We ran r2SCAN on HSE06 geometries on a N atom occupying an O lattice site paired with a F atom occupying an O lattice site in monoclinic HfO2 (charge -1, spin 1/2, on the O site with 4 Hf at a mean 2.20 Å and the O site with 3 Hf at a mean 2.08 Å, about C1 symmetry, nucleus: Hf with 7 O at 2.05 to 2.23 Å, 3.38 Å from the atom with the most spin) (remark: hardly checked against measurements for such a metal; the orbital term is left out, and may be large; the isotropic part lacks core polarization) and found that its A_iso(¹⁷⁷Hf) is 12.8 MHz and its ¹⁷⁷Hf dipolar HFC A_dip (A∥ = A_iso + 2A_dip) is -0.96 MHz.